Simulation summary

1. anti-K2NiF4-type Ca4P2O: HSE06 calculated bandgap energy 2.0 eV